First-principles data

centrosymmetric orthorhombic (Pbcn) HfO$_{2}$ with Cd dopants on 3.12% of the metal sites and dopant-compensating vacancies on 1.56% of the O sites, fully relaxed, single Hf$_{31}$CdO$_{63}$ SQS
functional: DFT (PBEsol)
remark: not checked against measurements
smallest pseudocubic lattice constant: 4.914 Å
second-longest pseudocubic lattice parameter: 5.209 Å
long-axis lattice parameter of the pseudocubic cell: 5.709 Å

monoclinic P21/c HfO$_{2}$ with 6.25% Si substitution on the cation sublattice and 1.56% uncompensated vacancies on the O sublattice, fully relaxed, single Hf$_{30}$Si$_{2}$O$_{63}$ SQS
functional: r2SCAN meta-GGA
remark: not checked against measurements
smallest pseudocubic lattice constant: 5.102 Å
second-longest pseudocubic lattice parameter: 5.113 Å
long-axis lattice parameter of the pseudocubic cell: 5.335 Å

Al-doped tetragonal (P42/nmc) HfO$_{2}$ with Al on 6.25% of cation sites and compensating vacancies on 1.56% of O sites, epitaxially strained to the (111) plane of the polar phase at +2% biaxial strain, in its own lowest-energy orientation, single Hf$_{30}$Al$_{2}$O$_{63}$ SQS
functional: DFT-LDA
remark: not checked against measurements; the tetragonal cell is distorted, and is tetragonal only on average
smallest pseudocubic lattice constant: 5.022 Å
second-longest pseudocubic lattice parameter: 5.031 Å
long-axis lattice parameter of the pseudocubic cell: 5.170 Å

monoclinic (P21/c) ZrO2 with Al on 12.5% of the cation sites and F on 6.25% of the anion sites, stress-free, one quasi-random Zr28Al4O60F4 cell
functional: HSE06 hybrid DFT
remark: not checked against measurements
smallest pseudocubic lattice constant: 5.100 Å
second-longest pseudocubic lattice parameter: 5.114 Å
long-axis lattice parameter of the pseudocubic cell: 5.350 Å

Sn-doped antipolar orthorhombic Pbca ZrO$_{2}$ with 3.12% of the cation sites occupied by Sn, fully relaxed, single Zr$_{31}$SnO$_{64}$ SQS
functional: DFT (PBEsol)
remark: not checked against measurements
smallest pseudocubic lattice constant: 5.022 Å
second-longest pseudocubic lattice parameter: 5.071 Å
long-axis lattice parameter of the pseudocubic cell: 5.247 Å

monoclinic P21/c ZrO$_{2}$ with 6.25% cation-site Al doping and 1.56% of O sites vacant for charge compensation, epitaxially strained to the (001) plane of the polar phase at -1% biaxial strain, in its own lowest-energy orientation, single Zr$_{30}$Al$_{2}$O$_{63}$ SQS
functional: DFT (PBEsol)
remark: not checked against measurements
smallest pseudocubic lattice constant: 4.983 Å
second-longest pseudocubic lattice parameter: 5.188 Å
long-axis lattice parameter of the pseudocubic cell: 5.323 Å

centrosymmetric orthorhombic (Pbcn) Hf$_{0.5}$Zr$_{0.5}$O$_{2}$ with Cd dopants on 3.12% of the metal sites and dopant-compensating vacancies on 1.56% of the O sites, fully relaxed, single Zr$_{16}$Hf$_{15}$CdO$_{63}$ SQS
functional: r2SCAN+rVV10
remark: not checked against measurements
smallest pseudocubic lattice constant: 4.987 Å
second-longest pseudocubic lattice parameter: 5.193 Å
long-axis lattice parameter of the pseudocubic cell: 5.650 Å

t-phase (P42/nmc) Hf$_{0.5}$Zr$_{0.5}$O$_{2}$ with Sc dopants on 6.25% of cation sites and both compensating (1.56%) and uncompensated (3.12%) vacancies on the O sublattice, fully relaxed, single Hf$_{15}$Zr$_{15}$Sc$_{2}$O$_{61}$ SQS
functional: r2SCAN+rVV10
remark: not checked against measurements
smallest pseudocubic lattice constant: 5.065 Å
second-longest pseudocubic lattice parameter: 5.066 Å
long-axis lattice parameter of the pseudocubic cell: 5.155 Å

monoclinic (P21/c) HfO2 with La on 6.25% of the cation sites and Ta on 6.25% of the cation sites, clamped to the polar phase's (001) plane at +2% biaxial strain, in its own lowest orientation, one quasi-random Hf28La2Ta2O64 cell
functional: DFT-LDA
remark: not checked against measurements
smallest pseudocubic lattice constant: 5.104 Å
second-longest pseudocubic lattice parameter: 5.117 Å
long-axis lattice parameter of the pseudocubic cell: 5.307 Å

Gd+Nb co-substituted ZrO$_{2}$ with the tetragonal P42/nmc structure (cation-site fractions: 3.12% Gd, 3.12% Nb), fully relaxed, single Zr$_{30}$GdNbO$_{64}$ SQS
functional: DFT-LDA
remark: not checked against measurements
smallest pseudocubic lattice constant: 5.037 Å
second-longest pseudocubic lattice parameter: 5.044 Å
long-axis lattice parameter of the pseudocubic cell: 5.115 Å

Gd+Ta co-substituted Hf$_{0.5}$Zr$_{0.5}$O$_{2}$ with the tetragonal P42/nmc structure (cation-site fractions: 3.12% Gd, 3.12% Ta), fully relaxed, single Hf$_{15}$Zr$_{15}$GdTaO$_{64}$ SQS
functional: DFT (PBEsol)
remark: not checked against measurements
smallest pseudocubic lattice constant: 5.063 Å
second-longest pseudocubic lattice parameter: 5.067 Å
long-axis lattice parameter of the pseudocubic cell: 5.183 Å

Sm:ZrO$_{2}$ in the antipolar Pbca phase, 18.8 cation% Sm, with compensating V_O on 4.69% of O sites, fully relaxed, single Zr$_{26}$Sm$_{6}$O$_{61}$ SQS
functional: DFT (PBEsol)
remark: not checked against measurements; a more distorted form of the stress-free antipolar phase is lower
smallest pseudocubic lattice constant: 5.123 Å
second-longest pseudocubic lattice parameter: 5.154 Å
long-axis lattice parameter of the pseudocubic cell: 5.271 Å

monoclinic P21/c ZrO$_{2}$ with 6.25% cation-site La doping and 1.56% of O sites vacant for charge compensation, epitaxially strained to the (001) plane of the polar phase at 0% biaxial strain, in its own lowest-energy orientation, single Zr$_{30}$La$_{2}$O$_{63}$ SQS
functional: r2SCAN meta-GGA
remark: not checked against measurements
smallest pseudocubic lattice constant: 5.099 Å
second-longest pseudocubic lattice parameter: 5.317 Å
long-axis lattice parameter of the pseudocubic cell: 5.328 Å

Te-doped monoclinic ZrO$_{2}$ (P21/c) with 12.5% of cation sites substituted, fully relaxed, single Zr$_{28}$Te$_{4}$O$_{64}$ SQS
functional: DFT (PBEsol)
remark: not checked against measurements
smallest pseudocubic lattice constant: 5.170 Å
second-longest pseudocubic lattice parameter: 5.211 Å
long-axis lattice parameter of the pseudocubic cell: 5.363 Å

Y-doped monoclinic ZrO$_{2}$ (P21/c) with 6.25% of cation sites doped, charge-compensating O vacancies on 1.56% of O sites and uncompensated O vacancies on a further 1.56%, fully relaxed, single Zr$_{30}$Y$_{2}$O$_{62}$ SQS
functional: DFT-LDA
remark: not checked against measurements
smallest pseudocubic lattice constant: 5.119 Å
second-longest pseudocubic lattice parameter: 5.178 Å
long-axis lattice parameter of the pseudocubic cell: 5.264 Å

m-HfO$_{2}$ (space group P21/c) with uncompensated oxygen vacancies at 3.12% of oxygen sites, epitaxially matched to polar-phase (111) at 0% in-plane biaxial strain, oriented to minimize its own energy, Hf$_{32}$O$_{62}$ cell
functional: DFT-LDA
remark: not checked against measurements; the monoclinic phase is strongly distorted
smallest pseudocubic lattice constant: 5.012 Å
second-longest pseudocubic lattice parameter: 5.120 Å
long-axis lattice parameter of the pseudocubic cell: 5.311 Å

monoclinic P21/c ZrO$_{2}$ with 12.5% cation-site Sm doping and 3.12% of O sites vacant for charge compensation, fully relaxed, single Zr$_{28}$Sm$_{4}$O$_{62}$ SQS
functional: DFT-LDA
remark: not checked against measurements
smallest pseudocubic lattice constant: 5.145 Å
second-longest pseudocubic lattice parameter: 5.207 Å
long-axis lattice parameter of the pseudocubic cell: 5.281 Å

Ce-doped monoclinic HfO$_{2}$ (P21/c) with 6.25% of cation sites substituted, epitaxially strained to the (111) plane of the polar phase at -1% biaxial strain, in its own lowest-energy orientation, single Hf$_{30}$Ce$_{2}$O$_{64}$ SQS
functional: r2SCAN+rVV10
remark: not checked against measurements; the monoclinic phase is strongly distorted
smallest pseudocubic lattice constant: 5.053 Å
second-longest pseudocubic lattice parameter: 5.173 Å
long-axis lattice parameter of the pseudocubic cell: 5.376 Å

Eu-doped tetragonal (P42/nmc) HfO$_{2}$ with Eu on 6.25% of cation sites and compensating vacancies on 1.56% of O sites, fully relaxed, single Hf$_{30}$Eu$_{2}$O$_{63}$ SQS
functional: DFT-LDA
remark: not checked against measurements; the tetragonal cell is distorted, and is tetragonal only on average
smallest pseudocubic lattice constant: 5.042 Å
second-longest pseudocubic lattice parameter: 5.050 Å
long-axis lattice parameter of the pseudocubic cell: 5.091 Å

monoclinic P21/c ZrO$_{2}$ with 6.25% cation-site Al doping and 1.56% of O sites vacant for charge compensation, fully relaxed, single Zr$_{30}$Al$_{2}$O$_{63}$ SQS
functional: HSE06 hybrid DFT
remark: not checked against measurements
smallest pseudocubic lattice constant: 5.144 Å
second-longest pseudocubic lattice parameter: 5.159 Å
long-axis lattice parameter of the pseudocubic cell: 5.322 Å

Y/Ta co-substituted ZrO$_{2}$ (monoclinic, P21/c) with cation fractions of 3.12% and 3.12%, respectively, fully relaxed, single Zr$_{30}$YTaO$_{64}$ SQS
functional: r2SCAN+rVV10
remark: not checked against measurements
smallest pseudocubic lattice constant: 5.130 Å
second-longest pseudocubic lattice parameter: 5.235 Å
long-axis lattice parameter of the pseudocubic cell: 5.287 Å

Si-doped tetragonal ZrO$_{2}$ (P42/nmc) with 18.8% of the cation sites substituted, fully relaxed, single Zr$_{26}$Si$_{6}$O$_{64}$ SQS
functional: DFT (PBEsol)
remark: not checked against measurements; the tetragonal cell is distorted, and is tetragonal only on average
smallest pseudocubic lattice constant: 4.994 Å
second-longest pseudocubic lattice parameter: 5.020 Å
long-axis lattice parameter of the pseudocubic cell: 5.221 Å

monoclinic (P21/c) Hf0.5Zr0.5O2 with Pb on 3.12% of the cation sites and compensating vacancies on 1.56% of the O sites, stress-free, one quasi-random Zr16Hf15PbO63 cell
functional: DFT (PBEsol)
remark: not checked against measurements
smallest pseudocubic lattice constant: 5.106 Å
second-longest pseudocubic lattice parameter: 5.215 Å
long-axis lattice parameter of the pseudocubic cell: 5.282 Å

Ce-doped antipolar orthorhombic Pbca Hf$_{0.5}$Zr$_{0.5}$O$_{2}$ with 18.8% of the cation sites occupied by Ce, fully relaxed, single Hf$_{13}$Zr$_{13}$Ce$_{6}$O$_{64}$ SQS
functional: DFT (PBEsol)
smallest pseudocubic lattice constant: 5.104 Å
second-longest pseudocubic lattice parameter: 5.139 Å
long-axis lattice parameter of the pseudocubic cell: 5.278 Å